Task: estimate the r2SCAN ΔSCF result for the (Mg_Si + F_i) complex in 4H-SiC (4H polytype, charge -1, on the Si site with 4 C at 1.88 to 1.89 Å, atom: F with 1 C at 1.44 Å and 1 Mg at 1.77 Å, part of the defect) (remark: such values missed their lab check, which had only other elements).
Answer: F 1s core-level binding energy shift relative to substitutional F on the C site in charge state +1 -1.38 eV, F 1s initial-state CLS vs. F_C (q = +1) -1.49 eV and final-state relaxation contribution to the F 1s BE shift (reference: F on the C sublattice at charge +1) 0.11 eV

Task: estimate the PBEsol ΔSCF on r2SCAN+rVV10 geometries result for an F atom (bonded to Hf of the surface) of reacted ClF3 (split into ClF2 (on Hf) and F (on Hf)) on hydroxylated monoclinic HfO2(-111), with 2.3 terminal OH and 2.3 bridging OH per nm² (coverage 0.76 per nm²) (remark: not checked against measurements; other products may be lower).
Answer: F 1s BE shift from the 3-atom average of F bonded to Cl in gas-phase ClF3 -4.16 eV

Q: What does HSE06 ΔSCF on r2SCAN geometries give for the (F_O + Sc_Hf) complex in ZrHfO4 (space group Pc, No. 7) (polar orthorhombic phase, Hf and Zr in alternate (001) planes, charge -2, on the O site with 2 Zr at 2.04 to 2.16 Å and 1 Hf at 2.13 Å, atom: F with 2 Zr at 2.20 to 2.25 Å, 1 Sc at 2.27 Å and 6 O at 2.53 to 2.83 Å, part of the defect) (remark: such values missed their lab check, which had only other elements)?
A: The F 1s core-level binding energy shift relative to substitutional F on the O site in charge state +1 is -0.96 eV.

Task: estimate the PBEsol ΔSCF on r2SCAN+rVV10 geometries result for an F atom (in F2N; bonded to N; accepting an H bond from O; one of 2 alike) of reacted NF3 (split into F2N (on Ge) and F (on Si)) on OH/H-terminated Si0.5Ge0.5(100) (OH on Si and H on Ge of each dimer, alternating sides along the row) (coverage 0.82 per nm²) (remark: not checked against measurements; one random arrangement of the alloy; other products may be lower; less sure, as electrons probably drifted into a level that the hole pulls down).
Answer: F 1s binding energy minus that of F bonded to N in gaseous NF3 -4.43 eV

Q: What does r2SCAN ΔSCF on r2SCAN+rVV10 geometries give for an F atom (bonded to C; F-C 1.31 Å; one of 2 alike) of intact adsorbed hexafluorobutadiene on bare MgO(100) surface (coverage 0.71 per nm²) (remark: not checked against measurements; at best metastable, as a reacted form is lower)?
A: The E_B(F 1s) minus E_B of F bonded to C in gaseous C4F6 (F–C 1.31 Å) is -2.00 eV, the initial-state part of the F 1s shift (relative to F bonded to C in gaseous C4F6, F-C 1.31 Å) is -1.26 eV and the final-state (screening) part of the F 1s shift (relative to F bonded to C in gaseous C4F6, F-C 1.31 Å) is -0.74 eV.

Q: What does r2SCAN ΔSCF on r2SCAN+rVV10 geometries give for an F atom (in F4Mo; bonded to Mo, and to Ti of the surface) of reacted MoF6 (split into F4MoO (with O from the slab, on O and Ti) and 2 × F (on Ti)) on clean (110) face of TiO2 in the rutile structure (coverage 0.87 per nm²) (remark: not checked against measurements; other products may be lower)?
A: The F 1s binding energy minus that of F bonded to Mo in gaseous MoF6 is -2.71 eV, the initial-state contribution to the F 1s core-level shift relative to F bonded to Mo in gas-phase MoF6 is -1.30 eV and the core-hole screening part of the F 1s CLS relative to F bonded to Mo in an isolated MoF6 molecule is -1.41 eV.

Task: estimate the HSE06 ΔSCF on r2SCAN+rVV10 geometries result for an F atom (bonded to Si of the surface; F-surface Si 1.57 Å) of reacted MoF6 (split into F3Mo (on N) and 3 × F (on Si)) on bare β-Si3N4(0001) (coverage 0.67 per nm²) (remark: not checked against measurements; the surface is metastable, as it has a lower form; other products may be lower).
Answer: F 1s binding energy minus that of F bonded to Mo in gaseous MoF6 -1.63 eV

Task: estimate the PBEsol ΔSCF on r2SCAN+rVV10 geometries result for an F atom (bonded to Cl; accepting an H bond from N; one of 3 alike) of intact adsorbed ClF3 on NH2/H-terminated Si(100)-(2×1) (one of each per dimer, all NH2 on the same side of the dimer row) (coverage 0.85 per nm²) (remark: not checked against measurements; at best metastable, as a reacted form is lower; less sure, as electrons probably drifted into a level that the hole pulls down).
Answer: F 1s BE shift from the 3-atom average of F bonded to Cl in gas-phase ClF3 -4.94 eV